When Sn2In2Te5 in P-3m1 is calculated with DFT-r2SCAN, the V/N is 32.6 Å³/atom.